Calculated properties

HSE06 on r2SCAN geometries predicts that an In atom (bonded to 5 O; 3.39 Å from the defect) at an O vacancy holding one H (charge +1; as H on metal; the missing O was bonded to 2 In and 2 Zn; nearest metals Zn at 1.7 Å, Zn at 1.8 Å, In at 2.5 Å, In at 2.7 Å and Zn at 3.6 Å) in amorphous In-Ga-Zn oxide (In:Ga:Zn = 3:1:1) (remark: such values missed their lab check, which had only other elements; a learned potential made the glass) has a ¹¹⁵In C_Q of -225 MHz.
rev-vdW-DF2 predicts that the band of the rock of CH3 bonded to N (mixed with the antisymmetric deformation of CH3 bonded to N; the 2nd highest in wavenumber of 4 such; one mode per cell) at the reacting site after the step O-SiMe3* + SiH(NMe2)3 → O-SiH(NMe2)2* + SiMe3(NMe2) (earlier: SiMe3(NMe2) binds at O-H and loses NMe2 as HNMe2) on low-cristobalite SiO₂(101) (single-silanol coverage: 4.9 nm⁻²) (1.6 nm² cell) (remark: not checked against measurements; the product may have lower forms) has an absolute IR intensity A per cell (E-field perpendicular to the surface) of 11 km/mol.
rev-vdW-DF2 predicts that HiPr-amd adsorbed on Al-terminated Ni2Al3(10-11) (HiPr-amd: N,N'-diisopropylacetamidine) has a vibrational zero-point energy change accompanying adsorption of 0.03 eV, a net QTAIM charge on the adsorbate of -1.69 e, a ΔΦ (after minus before adsorption) at one adsorbate per 1.93 nm² of -0.62 eV and a highest harmonic vibrational frequency of the adsorbate of 3283 cm^-1.
r2SCAN-D4//ωB97X-D3(BJ) gives the gas-phase abstraction Ru(EtCp)(dmpd) + F → Ru(CH3C(CH2)CHC(CH2)CH2)(EtCp) + HF (dmpd: 2,4-dimethylpentadienyl) (remark: the same calculation in ωB97M-V missed its lab check on transition metals' reaction enthalpies) a ΔHr(T = 298 K) of -175.3 kJ/mol.
RPBE on rescaled r2SCAN geometries gives an interstitial B atom in zirconium monocarbide (ZrC) in Fm-3m, #225 (most stable site, B next to 3 C and 1 Zr, B taken from B2H6 with release of H2) (remark: not checked against measurements) a solution energy without ZPE correction of 2.53 eV and a solution energy including r2SCAN zero-point energy of 2.23 eV.
HSE06 on r2SCAN geometries gives an O atom (bonded to 1 Ga and 2 Zn; 3.19 Å from the defect) at an O vacancy holding two H (charge +2; as one H on metal and a hydroxyl; the missing O was bonded to 1 Ga and 3 Zn; nearest metals Ga at 1.7 Å, Zn at 2.1 Å, Zn at 2.3 Å, Zn at 2.9 Å and Ga at 3.4 Å) in a-Ga-Zn-O (cation ratio Ga:Zn = 1:2) (remark: such values missed their lab check; a learned potential made the glass) a ¹⁷O quadrupolar coupling constant C_Q of 6.56 MHz.
TASK predicts that an O vacancy near the interface of amorphous Al₂O₃ on cubic bixbyite In₂O₃(001) (3.0 Å into the amorphous Al2O3 from interface 1, at a site bonded to 3 Al) (remark: one site in one model; a metastable level in HSE06; the same calculation in HSE06 missed its lab check) has an ε(+1/0) relative to the valence band maximum of bixbyite In₂O₃ of 2.40 eV.
PBE0-D3(BJ)/SMD//B3LYP-D4 gives Si-C bond rupture in the SiF₃-CH₂F model cluster by HF₂⁻(aq), representing a pristine or plasma-processed low-k film (3 further explicit waters, etchant at 1 mol/L, associative path) (remark: this method missed its lab check; no saddle was found, so a constrained structure stands in for it) a ΔG‡(TS1) vs. separated reactants (Si–F formation + H transfer, 25 °C) of 31.9 kJ/mol.
r2SCAN on r2SCAN+rVV10 geometries gives a surface Ta atom (bonded to 5 N, and to N of the adsorbate; 0.6 Å below the adsorbate-free surface's top heavy atom; one of 2 alike) beside intact adsorbed SiH2(NHtBu)2 on TaN(100) (cubic, clean, distorted) (coverage 0.65 per nm²) (remark: the thin slab distorts; the surface is metastable, as it has a lower form) a ground-state q_Bader(Ta) of 1.74 e, a Ta Bader charge (core-hole state, incl. hole charge) of 1.25 e and a CLS_max − CLS_min for Ta 4f7/2 over like atoms (initial state) of 0.17 eV.
HSE06 on r2SCAN+rVV10 geometries predicts that the polar Pca2₁ phase of HfO₂ with 12.5 cat.% Ti ((111) film at +2% biaxial strain, one quasi-random Hf28Ti4O64 cell, uniform polarization reversal with oxygen crossing the cation planes, through Pbcm) has a theoretical energy gap (at the transition state) of 4.47 eV.
r2SCAN+rVV10 predicts that B1 MgO in which 2 Mg atoms are replaced by B and 2 O atoms by N, in 16 formula units (lowest arrangement found, stress-free, space group Cc) (remark: not checked against measurements; the rock-salt cell is probably only metastable) has an average bond length at the Mg sites of 2.096 Å, a d_min of Mg bonds of 1.947 Å, an ECoN(Mg) of 5.7, a largest Mg displacement magnitude u_max from ideal positions of 0.24 Å, an average bond length at the B sites of 1.433 Å and a d_min of B bonds of 1.414 Å.
r²SCAN predicts that an interstitial Mg atom in rhombohedral BTO in R3m, #160 (remark: a lower state may be missing) has an unpaired-electron count n_unp at a net charge of +2 of 0.0 and an unpaired-electron count n_unp at a net charge of +1 of 1.
optB88-vdW//rev-vdW-DF2 predicts that adsorbed AlClF₂ on Al/Ru-terminated RuAl(110) (remark: the same calculation in rev-vdW-DF2 missed its lab check on binding energies; some starts fell apart, so it may be short-lived) has an adsorption free energy in the harmonic approximation at 200 °C and 10 Pa of -0.74 eV, an adsorption free energy in the harmonic approximation at 300 °C and 10 Pa of -0.49 eV and an adsorption free energy in the harmonic approximation at 400 °C and 10 Pa of -0.24 eV.
r2SCAN-D4/SMD//B3LYP-D4 predicts that the aqueous cleavage of the B-O bond of BF2-OSi(OH)3 (a cluster model of borosilicate glass) by F⁻ with NH4⁺ (3 further explicit waters, etchant at 1 mol/L, its parts already together, associative path) (remark: this method missed its lab check) has a complexation free energy at 25 °C (reactant complex minus separated reactants) of 3.8 kJ/mol, a free energy of the adduct intermediate relative to the isolated reactants at 25 °C of -56.0 kJ/mol, a Gibbs energy of the second transition state relative to the separated reactants (B-F forms, B-O breaks and H transfer, 25 °C) of 22.9 kJ/mol and a Gibbs free energy change from the separated reactants to the product complex at 25 °C of -68.0 kJ/mol.
TASK on r2SCAN geometries gives InAs (F-43m) with Ca on 6.25% of the In sites (1.1×10²¹ cm⁻³) (periodic array of neutral dopants, at the undoped r2SCAN+rVV10 lattice, no spin-orbit coupling) (remark: not checked against measurements) a number of valence-band holes per acceptor of 1.
PBE0-D3(BJ)/SMD//B3LYP-D4 gives the aqueous cleavage of the Si-Br bond of Si(SiH3)3-Br (a cluster model of silicon after a halogen's etch) by acid hydrolysis with H3O⁺ (4 further explicit waters, etchant at 1 mol/L, associative path) (remark: this method missed its lab check; rough, as its top isn't a saddle; probably too high, as the hydronium must stay beside the bond) an effective activation Gibbs energy at 25 °C (maximum rise above the lowest preceding minimum, reactants included) of 51.2 kJ/mol and a log10 of the Eyring rate constant per bond (s⁻¹) at 25 °C and 1 M etchant of 3.8.